DFT (r2SCAN) gives Ga1 Pd2 Tb1 [Pnma] a formation enthalpy of -0.94 eV/atom.
DFT (r2SCAN) gives PdSn [Pnma] a single-crystal elastic constant C44 of 44.3 GPa, a single-crystal elastic constant C55 of 72.5 GPa and a single-crystal elastic constant C66 of 77.7 GPa.
DFT (r2SCAN) predicts that Al1 Ga12 Y4 [Im-3m] has a volume per atom of 19.1 Å3/atom.
r2SCAN+rVV10 predicts that In1 K6 P3 [P1] has a volume per atom of 31.9 Å3/atom.